Simulation summary

When Ge₃₇Te₂₃.₉Se₃₉.₁ glass is calculated with HSE06 (remark: a learned potential made the glass), the theoretical electronic band gap ignoring tail states is 1.61 eV.

When Si₄₈As₂₀Se₃₂ glass is calculated with r2SCAN with HSE06's shift (remark: a learned potential made the glass; this method failed a lab check: Tauc gap, between like materials), the theoretical Tauc optical gap is 1.91 eV.

When amorphous Si58Y28B14 oxynitride with 48% N is calculated with r2SCAN with HSE06's shift (remark: a learned potential made the glass), the theoretical Tauc optical gap is 4.75 eV and the refractive index (633 nm) is 1.899.

When amorphous Si63Y37 oxide is calculated with r2SCAN with HSE06's shift (remark: a learned potential made the glass), the theoretical Tauc optical gap is 6.46 eV and the refractive index (633 nm) is 1.667.

When Si₃₄Te₂₉Se₃₇ glass is calculated with r2SCAN with HSE06's shift (remark: a learned potential made the glass), the refractive index (1550 nm) is 2.439.

When 37.9In₂O₃·29GeO₂·19.3SnO₂·13.8WO₃ glass is calculated with r2SCAN with HSE06's shift (remark: a learned potential made the glass), the theoretical Tauc optical gap is 3.14 eV and the refractive index (633 nm) is 2.011.

We ran r²SCAN on 22.7La₂O₃·41.3HfO₂·25.3TiO₂·10.7Al₂O₃ glass (remark: a learned potential made the glass) and found that its low-frequency dielectric constant is 20.8.

We ran r²SCAN on 63.9ZrO₂·18.3La₂O₃·17.8HfO₂ glass (remark: a learned potential made the glass) and found that its low-frequency dielectric constant is 23.9.

We ran r2SCAN with HSE06's shift on 62.1SiO₂·22.1B₂O₃·15.9Al₂O₃ glass (remark: a learned potential made the glass) and found that its theoretical Tauc optical gap is 7.13 eV and its refractive index (633 nm) is 1.499.

When Ag₅Si₁₄Sb₁₉Se₆₂ glass is calculated with r2SCAN with HSE06's shift (remark: a learned potential made the glass; this method failed a lab check: Tauc gap, between like materials), the theoretical Tauc optical gap is 1.64 eV.

When 59.2ZrO₂·19.1Sc₂O₃·12.5Ta₂O₅·9.2MgO glass is calculated with r2SCAN+rVV10 (remark: a learned potential made the glass), the dens. is 5.649 g cm⁻³, the modulus of elasticity is 139 GPa, the mean cationic coordination number ⟨CN⟩ is 6.26, the average distance between bonded atoms is 2.100 Å and the formation energy per atom is -3.54 eV atom⁻¹.

We ran r²SCAN on 94.7HfO₂·5.3La₂O₃ glass (remark: a learned potential made the glass) and found that its low-frequency dielectric constant is 19.4.

We ran r2SCAN with HSE06's shift on amorphous Hf57Ti38Ta5 oxide (remark: a learned potential made the glass) and found that its theoretical Tauc optical gap is 4.10 eV and its refractive index (633 nm) is 2.240.

When amorphous Hf92Si8 oxynitride with 16% N is calculated with r2SCAN+rVV10 (remark: a learned potential made the glass), the dens. is 9.263 g cm⁻³, the modulus of elasticity is 159 GPa, the mean cationic coordination number ⟨CN⟩ is 6.11, the average distance between bonded atoms is 2.098 Å and the formation energy per atom is -3.32 eV atom⁻¹.

We ran r2SCAN with HSE06's shift on Ge₅Sb₄₁Te₅₄ glass (remark: a learned potential made the glass) and found that its refractive index (1550 nm) is 5.090.

When 37.6La₂O₃·28.2Ta₂O₅·29.1HfO₂·5.1Al₂O₃ glass is calculated with r2SCAN+rVV10 (remark: a learned potential made the glass), the dens. is 7.209 g cm⁻³, the modulus of elasticity is 93.1 GPa, the mean cationic coordination number ⟨CN⟩ is 6.50, the average distance between bonded atoms is 2.251 Å and the formation energy per atom is -3.52 eV atom⁻¹.